First-principles data

Compound & Symmetry & System & Theory & Remark & Result & experimental value \\
\hline
AlPO4 & I-4 & - & HSE06@PBE & - & theoretical band gap 7.66 eV & AlPO4 (phase not stated): optical gap 8.1 eV \\
rhombohedral Al$_{2}$NP & R3m & - & PET-MAD-S 1.6 (machine-learned potential) & - & elastic constant C44 61.16 GPa & - \\
GaAlP2 & Pmc21 & - & DFT (r2SCAN) & - & formation energy -0.62 eV per atom & - \\
zinc-blende indium nitride & - & (001) biaxial strain, ε = -2% & HSEsol & - & theoretical smallest direct gap 0.469 eV & unstrained InN (zincblende, F-43m): band gap 0.61 eV (direct) \\
orthorhombic AlNbO$_{4}$ (aluminum niobate) & Cmmm & - & DFT (LDA) & - & longest distance from Nb to its first shell of neighbours 1.972 Å & - \\
monoclinic Zn$_{2}$Sn$_{3}$O$_{8}$ & C2/m & at p = 1.5 GPa & PBE0@PBE & - & theoretical band gap 4.01 eV & - \\
orthorhombic Pb$_{4}$SSe$_{3}$ & Pmm2 & Pm before optimization & DFT (LDA) & - & volume 26.4 Å³ per atom & - \\
rhombohedral MnZnC$_{2}$O$_{6}$ & R$\bar{3}$ & - & MACE-MPA-0 (machine-learned potential) & - & lowest optical phonon at the zone centre (negative if imaginary) 141.9 cm⁻¹ & - \\
monoclinic K$_{4}$TiCO$_{6}$ & C2 & - & B3LYP & - & theoretical smallest direct gap 5.670 eV & - \\
tetragonal BePb$_{4}$SSe$_{4}$ & I4mm & - & rev-vdW-DF2 & - & lattice constant a 4.268 Å; lattice constant c 29.41 Å; density 7.352 g/cm³; mean distance to the nearest neighbour 2.631 Å; shortest distance from Se to its first shell of neighbours 2.243 Å; longest distance from Se to its first shell of neighbours 3.021 Å & - \\
trigonal In$_{6}$As$_{5}$N & P31m & (0001) biaxial strain, ε = -2.4% & DFT (r2SCAN) & - & lattice constant a 7.054 Å; lattice constant c 6.943 Å; density 5.980 g/cm³; mean distance to the nearest neighbour 2.419 Å; shortest distance from N to its first shell of neighbours 2.178 Å; longest distance from N to its first shell of neighbours 2.191 Å & - \\
rhombohedral ScCdInO$_{4}$ & R3m & - & DFT (PBEsol) & - & lattice constant a 3.492 Å; lattice constant c 27.33 Å; density 5.803 g/cm³; mean distance to the nearest neighbour 2.108 Å; shortest distance from O to its first shell of neighbours 2.036 Å; longest distance from O to its first shell of neighbours 2.255 Å & - \\
InMnF4 & P-43m & - & CHGNet 0.3.0 (machine-learned potential) & not the ground state & lowest optical phonon at the zone centre (negative if imaginary) -71.59 cm⁻¹ & - \\
orthorhombic LuCr$_{2}$Fe$_{2}$Ge$_{2}$ & Pnnm & - & DFT (PBE) & - & lattice constant a 6.709 Å; lattice constant b 7.575 Å; lattice constant c 3.930 Å & - \\
hexagonal NbCrN$_{2}$ & P$\bar{6}$m2 & - & LAK & - & net magnetic moment 0.25 μB per atom & - \\
hexagonal MoSeTe & P6$_{3}$mc & - & DFT (LDA) & - & mean electron effective mass 0.53 electron masses & - \\